formula; symmetry; system; method; remark; result
La4MnOSe6; P63mc; Hf incorporated on the La sublattice (site 1 of 2), site fraction 1/8; r2SCAN meta-GGA; -; "net magnetic moment of the simulation cell (spin only) 9 Bohr magnetons; maximum local spin moment 4.269 Bohr magnetons"
orthorhombic yttrium indium oxide(001) surface; -; thickness t = 10.9 Å; DFT-LDA; doubtful: it includes the strain energy of another functional's geometry; specific surface energy 1.60 J/m2
MgZn2P2; -; (11-20) surface slab, thickness: approx. 8 Å, indexing: ordered cell; r2SCAN meta-GGA; -; IP 4.80 eV
HfNbTi2O8; Cmmm; -; r2SCAN meta-GGA; -; "density of electronic states g(E) within roughly 0.4 eV on either side of the Fermi level 0.336 states/eV per atom; spin polarization near the Fermi level 57.42 %; maximum local spin moment 0.305 Bohr magnetons"
ScCo2Zn; Cmcm; -; DFT (PBEsol); -; "shear sound speed (polycrystalline) 2.951 km/s; θD from elastic constants 421.0 K"
MnCo3B2(110) surface; Fmm2; thickness t = 7.2 Å; r2SCAN meta-GGA; -; specific surface energy 2.61 J/m2
Nb3V3CoRh; R3; -; DFT (PBEsol); -; bulk elastic modulus 219 GPa
Ga4NP2Sb(11-20) surface; P3m1; thickness t = 5.7 Å; r2SCAN+D3(BJ)-ATM; -; electron affinity χ 4.27 eV
CaScNi2Al4(010) surface; Amm2; thickness t = 8.0 Å; r2SCAN meta-GGA; -; specific surface energy 1.61 J/m2
Zr2V3Al; R-3m; Sn substituting for Al, 1 in 4; AM05; -; density of electronic states g(E) within roughly 0.4 eV on either side of the Fermi level 1.535 states/eV per atom
tetragonal cesium superoxide(001) surface; I4/mmm; thickness t = 14.3 Å; r2SCAN meta-GGA; -; "average nearest-neighbor distance 1.867 Å; film thickness measured between the outermost atomic centers 12.11 Å; minimum atomic pair distance r_min 1.344 Å"
NbCo4Ag; F-43m; -; AM05; -; "density of electronic states g(E) within roughly 0.4 eV on either side of the Fermi level 1.317 states/eV per atom; spin polarization near the Fermi level -46.83 %; maximum local spin moment 0.789 Bohr magnetons"
SnTaNbO6; Cm; (010) surface, 7.7 Å film; DFT-LDA; -; IP 6.68 eV
In4AlSb5; I-4m2; -; DFT (PBEsol); -; lowest zone-center optical phonon frequency (negative if imaginary) 34.01 cm^-1
chalcopyrite CdGeAs2; I-42d; Pb substituting for Ge, 1 in 8; r2SCAN meta-GGA; -; "a-axis length 6.022 Å; unit-cell edge length c 11.42 Å; mean dopant–neighbour distance over the 4 closest atoms 2.686 Å; per-atom volume change ΔV/V0 2.318 %"
HfZrB4; P6/mmm; (11-20) surface, 7.9 Å film; HSE06 hybrid DFT; -; density of electronic states g(E) within roughly 0.2 eV on either side of the Fermi level 0.275 states/eV per atom